reaction SiF* → F* + Si* on Si-terminated ZrSi2(021) (axes c < a < b)
functional: rev-vdW-DF2
remark: not checked against measurements
ΔE of reaction with adsorbates at infinite separation: 0.03 eV

HfO2 in Pca21, Si on Hf's site next to interstitial O, charge -2, at a 3-fold site of O, C1 symmetry, local vibrational mode: the highest of 3 found about its light atoms, mainly a stretch of Si-O
functional: HSE06 at r²SCAN's lattice
remark: its lab check passed, but had no case like this
harmonic wavenumber ν̃: 866 cm⁻¹

bare Pt(111), C atom (bonded to N and 2 C, and to Pt of the surface) of intact adsorbed aniline, coverage 0.94 per nm²
functional: RPBE ΔSCF on r²SCAN+rVV10 geometries
remark: its lab check passed, but had no case like this
E_B(C 1s) (E_F = 0, calibrated to one experimental line): 285.47 eV

Ru at the Σ3 (111)[1-10] symmetric tilt grain boundary in bcc W, substituting for W, 1.44 solute atoms per nm²
functional: PBEsol + Landauer transport
remark: the same calculation in r2SCAN missed its lab check on pure metals' clean boundaries; may not be converged
solute contribution to the specific grain boundary resistance: -0.010 fΩ m²
Sharvin-corrected specific resistance: 1.40 fΩ m²
average probability of electron reflection: 56.6 %
Landauer conductance per unit area: 0.4033 ×10¹⁵ S/m²

SiH2Cl2 adsorbed on InP(100)-(2×2), ending in P dimers with one H each, coverage 0.72 per nm², intact
functional: RPBE-D3//r²SCAN+rVV10
remark: not checked against measurements; at best metastable, as a reacted form is lower in r2SCAN+rVV10
energy of adsorption, negative when adsorption is favorable: -0.46 eV

α-cristobalite SiO2(101) with 4.9 single silanols per nm², reaction O-Si(OH)(OEt)2* + H2O → O-Si(OH)2(OEt)* + EtOH (co-reactant's ligand exchange; following O-H* + Si(OEt)4 → O-Si(OEt)3* + EtOH and then O-Si(OEt)3* + H2O → O-Si(OH)(OEt)2* + EtOH; the grafted Si is bonded to one O of the surface), 1.63 nm² cell
functional: transition-state theory on r²SCAN+rVV10
remark: this method missed its lab check on barriers; a higher saddle may lie on the way
log10(k_f/s⁻¹) at 300 °C starting from the adsorbed pre-reaction complex: 2.0
log10(k_f/s⁻¹) at 400 °C starting from the adsorbed pre-reaction complex: 3.4

non-crystalline In-Ga oxide of metal composition In:Ga = 2:1, O atom (bonded to 1 In and 2 Ga; 3.84 Å from the defect) at an O vacancy (charge +2; the missing O was bonded to 2 In and 1 Ga; nearest metals Ga at 2.6 Å, In at 2.6 Å, In at 2.8 Å, In at 3.2 Å and In at 3.4 Å)
functional: r2SCAN meta-GGA
remark: such values missed their lab check; a learned potential made the glass; includes a lasting rearrangement of the glass
¹⁷O C_Q: -3.02 MHz
asymmetry η_Q of the quadrupole coupling tensor: 0.43

MoO2I2 + H2O2 → MoO2(OOH)I + HI protolysis transition state in the gas phase, singlet path
functional: ωB97X-D3(BJ)
breaking Mo–I bond length: 3.30 Å
order of the breaking molybdenum-iodine bond from Mayer analysis: 0.34
breaking H–O bond length: 1.29 Å
order of the breaking hydrogen-oxygen bond from Mayer analysis: 0.35
distance between the Mo and O atoms of the bond being made: 2.06 Å
Mayer bond order (MBO) of the Mo–O bond being formed: 0.80

H-terminated diamond(100)-(2×1), one H per dimer atom, after adsorption of 2.0 HCl per nm², 1.01 nm² cell
functional: r²SCAN+rVV10
remark: a rebuilt layer, which a real surface needn't reach; this method missed its lab check on level shifts
vacuum potential energy step change from the unmodified surface, relative to the deep-slab potential: 0.71 eV

BCl(OCH3)2 + CH3OH → B(OCH3)3 + HCl (gas-phase protonolysis)
functional: ωB97X-D3(BJ)
entropy of reaction at 298 K and 1 bar: -32.3 J/(mol K)
ZPE correction to ΔH_rxn: -6.8 kJ/mol

alpha-quartz GeO2 in P3121, vanadium at the germanium position, with the pure elements as reservoirs
functional: HSE06 hybrid DFT
remark: a hybrid suits this metal reservoir poorly; not checked against measurements
formation energy with the Fermi level at midgap: -2.73 eV
favoured charge state with the Fermi energy at the middle of the band gap: 1 e
formation energy (charge +1, Fermi level at VBM): -5.53 eV
formation energy (charge 0, Fermi level at VBM): -2.23 eV
formation energy (charge -1, Fermi level at VBM): 2.64 eV

cubic NbN in Fm-3m, in shear on (001) along [100], other stresses relaxed
functional: GGA-PBEsol
remark: in r2SCAN the structure is unstable, or nearly so, even before it's strained
true shear stress at a shear strain of 12.2%: 7.96 GPa
true shear stress at a shear strain of 14%: 7.24 GPa

CH3CH2OH* → CH2CH2OH* + H* reaction on toluene-precovered (1.1 toluene/nm²) Mo(110), 1.75 nm² cell
functional: harmonic transition-state theory on rev-vdW-DF2
remark: this method missed its lab check on clean surfaces' barriers; any barrier to entering the layer is left out
base-10 logarithm of the reaction probability per incident gas molecule at 300 °C, if not blocked by the layer: -2.7

TiN(100) with H in place of one Ti atom 0.2 Å below the surface, H sits at the side of the vacancy, whose formation is included
functional: rev-vdW-DF2
signed vertical distance of H above the clean slab's top atoms: 0.44 Å
off-site displacement of H: 1.34 Å
minimum H–N interatomic distance: 1.04 Å
Bader charge of the hydrogen atom: 0.43 e
greatest distance moved by a host atom: 0.15 Å

bare Ir(111), surface Ir atom (bonded to 9 Ir, and to C of the adsorbate; 0.1 Å above the adsorbate-free surface's top heavy atom) beside the adsorbed product of the step OMe* → O* + CH3* (earlier: OMe is adsorbed alone), coverage 0.98 per nm²
functional: r²SCAN on r²SCAN+rVV10 geometries
remark: the product may have lower forms
atoms-in-molecules (AIM) charge on Ir in the ground state: 0.08 e
atoms-in-molecules (AIM) charge on Ir with the core vacancy present and its charge counted: -0.11 e

cubic Si in Fd-3m, substitutional Tl on the Si site at the 30° Shockley partial dislocation, Burgers vector 1/6⟨112⟩, line along ⟨110⟩, glide plane (111), core structure: glide set, with its core atoms paired along the line, one defect per 15.4 Å of line
functional: r2SCAN meta-GGA
d_min(Tl–X) in bulk, X = any neighboring atom, charge state -1: 2.53 Å
Löwdin charge of Tl in the bulk, charge state -1: -0.22 e

gaseous Hf(OMe)4(PH3), name: tetramethoxo(phosphine)hafnium
functional: binary-encounter-Bethe (BEB) theory on G0W0 levels//ωB97X-D3(BJ)
remark: not checked against measurements
ionization rate constant K_iz for Maxwellian electrons at T_e = 2 eV: 7.5e-16 m³/s
ionization rate constant K_iz for Maxwellian electrons at T_e = 3 eV: 6.1e-15 m³/s
ionization rate constant K_iz for Maxwellian electrons at T_e = 5 eV: 3.9e-14 m³/s
ionization rate constant K_iz for Maxwellian electrons at T_e = 10 eV: 2e-13 m³/s

fluorinated rutile SnO2(110), with 9.3 F per nm², reaction Sn(dmae)2* + F* + Hdmae(g) → Sn(dmae)3* + HF(g) (dmae = 2-dimethylaminoethoxide) at a top Sn atom (originally bonded to 5 O and 1 F), 1.29 nm² cell
functional: RPBE//r²SCAN+rVV10
remark: not checked against measurements; a ligand is more a radical than an anion; a state may be metastable; crowded by its periodic images; its electronic state is in doubt; sensitive to the slab's thickness
ΔE_rxn for the ligand-uptake step: 0.45 eV

the gas-phase ligand exchange Ti(CH3)Cl3 + SiCl4 → TiCl4 + SiCl3CH3
functional: PBE0-D3(BJ)//ωB97X-D3(BJ)
remark: not checked against measurements
ΔH‡ (298 K, singlet path, vs. separated reactants): 132.8 kJ/mol

amorphous In-Ga-Zn-O (In:Ga:Zn = 3:1:1), O atom (bonded to 4 In; 2.97 Å from the defect) at interstitial H (charge -1; as a hydroxyl; nearest metals Zn at 2.5 Å, In at 2.6 Å, In at 2.6 Å, Ga at 2.6 Å and In at 2.9 Å)
functional: r2SCAN meta-GGA
remark: such values missed their lab check; a learned potential made the glass; metals trap two of the electrons, and in HSE06 such forms are almost never as stable as charge +1; includes a lasting rearrangement of the glass
¹⁷O C_Q: 2.36 MHz
asymmetry η_Q of the quadrupole coupling tensor: 0.77

monoclinic ZrO2, yttrium at the zirconium position paired with chlorine at the oxygen position, charge +1, spin 1/2, on the O site with 3 Zr at a mean 2.09 Å, about C1 symmetry, nucleus: Zr with 7 O at 2.04 to 2.28 Å, 2.21 Å from the atom with the most spin
functional: PBEsol on HSE06 geometries
remark: this charge is never the stable one; the isotropic part is numerically unsure by about 3 MHz; the isotropic part lacks core polarization
a_iso(⁹¹Zr): 3.72 MHz

gas-phase dissociation Ti(MeCp)H3 → TiH3 + MeCp
functional: CCSD(T)//ωB97X-D3(BJ)
remark: not checked against measurements; some of this molecule's thresholds have a large triples correction
bond dissociation energy at 0 K: 4.29 eV

the aqueous cleavage of the Ti-O bond of Ti(OH)F2-OTi(OH)3 (a cluster model of TiO2) by H2O2 (keeping its O-O bond), 3 further explicit waters, etchant at 1 mol/L, a path on which the metal first binds the new group
functional: PBE0-D3(BJ)/SMD//B3LYP-D4
remark: this method missed its lab check; the change with temperature is unreliable; the metal has fewer neighbors than in many solids, so may react far more easily than its film; the metal may hold too few waters; ωB97M-V's barriers on metals are below measured ones; forms with a further bridge, which can be much lower, were left out
log10 of the Eyring rate constant per bond (s⁻¹) at 80 °C and 1 M etchant: 6.3

non-crystalline In-Ga oxide of metal composition In:Ga = 1:5, O atom (bonded to 3 Ga; 2.98 Å from the defect) at an O vacancy holding one H (charge -1; as H on metal; the missing O was bonded to 3 Ga; nearest metals Ga at 1.9 Å, Ga at 2.1 Å, Ga at 2.2 Å, Ga at 3.2 Å and Ga at 3.3 Å)
functional: r2SCAN meta-GGA
remark: not checked against measurements; a learned potential made the glass; metals trap two of the electrons, and in HSE06 such forms are almost never as stable as charge +1; without the cell's charged background, about 0.2 eV higher per unit of positive charge; with the core hole its sign may differ
initial-state contribution to the O 1s binding energy shift from the average over O atoms in the defect-free film: -0.86 eV
change in the atom's initial-state O 1s binding energy on introducing the defect: -0.11 eV

non-crystalline In-Zn oxide of metal composition In:Zn = 1:5, Zn atom (neighbours O at 1.94, 1.97 and 1.97 Å; H at 1.69 Å; nearest metal Zn at 2.90 Å; 1.69 Å from the defect) at two interstitial H from a split H2 (charge 0; as one H on metal and a hydroxyl; the metals nearest to either H are Zn at 1.7 Å, Zn at 1.7 Å, Zn at 2.3 Å, Zn at 2.4 Å and Zn at 2.6 Å)
functional: r2SCAN meta-GGA
remark: such values missed their lab check; a learned potential made the glass
⁶⁷Zn NQCC (C_Q): -11.5 MHz
asymmetry η_Q of the quadrupole coupling tensor: 0.63

bixbyite In2O3 in Ia-3, oxygen vacancy paired with hafnium at the indium position, on the In site with 6 O neighbours at a mean 2.19 Å, net spin 0 μB at charge +3 and 1 μB at charge +2
functional: r2SCAN meta-GGA
remark: the pair isn't bound at some charges; from an extrapolated curve; such values missed their lab check
reorganization energy in charge state +2, from the optimized geometry of charge state +3: 0.45 eV
Huang–Rhys factor in charge state +2, starting from the geometry of charge state +3: 21

hexagonal AlTa2C in P63/mmc, interstitial platinum
functional: r2SCAN meta-GGA
remark: not checked against measurements
solution energy of Pt relative to bulk Pt: -0.22 eV

non-crystalline In-Ga oxide of metal composition In:Ga = 3:1, In atom (bonded to 6 O; 3.63 Å from the defect) at an O vacancy (charge 0; the missing O was bonded to 2 In and 2 Ga; nearest metals Ga at 1.5 Å, Ga at 1.7 Å, In at 2.5 Å, In at 2.7 Å and In at 3.6 Å)
functional: r2SCAN meta-GGA
remark: such values missed their lab check, which had only other elements; a learned potential made the glass; the sign means little, as η is near 1
¹¹⁵In C_Q: 122 MHz
asymmetry η_Q of the quadrupole coupling tensor: 0.96

rock salt ZnS with Cd on 41.7% of the cation sites, stress-free, one quasi-random Zn28Cd20S48 cell
functional: DFT-LDA
remark: the same calculation in r2SCAN+rVV10 missed its lab check
energy relative to the wurtzite phase: 359.9 meV per formula unit

interstitial of H within the atomic layer of free-standing single-layer GaSe
functional: rev-vdW-DF2
preferred charge state when the Fermi level lies at the middle of the band gap: 1 e

a free-standing (-111) film of 6 cation layers cut from monoclinic (P21/c) ZrO2, bare, doped with 1 Ca for Zr and 1 O vacancy per 44 Å² cell, dopants in the second cation layer
functional: PBEsol on r²SCAN+rVV10 geometries
remark: not checked against measurements; includes a move of the O vacancy to the surface
incorporation energy per Ca dopant from rocksalt CaO, with monoclinic ZrO2 as by-product: 0.417 eV per Ca
change in E_vac(dopant side) − E_vac(far side) due to doping: -0.63 eV

near-interface B_C in SiO2/4H-SiC (polar faces), 1.3 Å into the 4H-SiC from interface 1, the Si face, (0001), of 4H-SiC against SiO2, at a site bonded to 4 Si
functional: TASK
remark: one site in one model; the same calculation in HSE06 missed its lab check
0/-1 trap level above the valence band edge of 4H-SiC: 0.45 eV